Calculated properties

formula  symmetry  system  method  remark  result
ordered In0.5Al0.5P  P-4m2, No. 115  substitutional calcium impurity at the indium site (Ca_In)  DFT-r2SCAN  -  net atomic charge of Ca from Bader analysis, defect charge state -1 1.42 e
cubic SrTiO3  Pm-3m  Ca on Sr's site  DFT-r2SCAN  -  net atomic charge of Ca from Bader analysis, defect charge state +2 1.63 e; net atomic charge of Ca from Bader analysis, defect charge state 0 1.64 e
(111) CaF2 surface  -  top Ca atom (originally bonded to 7 F) carrying 2 NMe2 (the surface has 2 F fewer), 1.52 nm² slab cell  r2SCAN+rVV10  a state may be metastable  Bader charge of the Ca atom 1.65 e; Σq_Bader over the ligands -1.57 e; outward atomic displacement of Ca 0.11 angstrom; shortest bond distance from the Ca atom to the surface 2.34 angstrom; number of remaining Ca–surface bonds 5
unpassivated CaO(100) surface  -  top Ca atom (originally bonded to 5 O) carrying 2 Cl (the surface has 2 H on its O atoms), 1.37 nm² slab cell  r2SCAN+rVV10  a state may be metastable  Bader charge of the Ca atom 1.57 e; Σq_Bader over the ligands -1.62 e; outward atomic displacement of Ca 0.32 angstrom; shortest bond distance from the Ca atom to the surface 2.30 angstrom; number of remaining Ca–surface bonds 5